First-principles data

Compound, Space group, Method, Bulk modulus K [GPa]
NiAs-type nickel bismuthide, -, r²SCAN, 102
Fe2SeTeTi2, P-4m2, r²SCAN+rVV10, 166
Ag2CsS3SeV, P1, r²SCAN+rVV10, 22
Be4CdTe5, I-4, r²SCAN, 54
GeO5SrZr, C2/c, r²SCAN, 107
CoFe2Sn, Cmcm, r²SCAN, 119
CsPt3In4, P4/mmm, r²SCAN, 21
KW6Te8, R-3, r²SCAN, 41
Al3In2La3O12, Ia-3d, r²SCAN, 155
lanthanum orthoborate, R-3c, r²SCAN, 122
MoSn15Ge31Si16As, P1, r²SCAN, 69
Co6H5O12, P2_1/m, r²SCAN+U, 167
AuIrSn2, P-3m1, r²SCAN+rVV10, 130
GeO32Ti12W2, C2, r²SCAN+rVV10, 197
KLa7Pt2Rh2Te6, P-3m1, r²SCAN+D4, 57
KMn2O12P3, P2_13, r²SCAN+U, 117
CuGd2O4Tl, P-3m1, r²SCAN+U+rVV10, 105
Mn2O5Sr2, Pbam, r²SCAN+U, 122
BaGeLi2Te4, I-42m, r²SCAN+rVV10, 29
TiNb3S6, Pm, r²SCAN+rVV10, 92
Ni12Sn2Te2W, I4mm, PBEsol, 164
Au3LiO15Sr10, Cm, r²SCAN+rVV10, 90
Al20BaNa2NiO35Ti, P-1, r²SCAN, 170
InMn2N, P6_3/mmc, r²SCAN, 84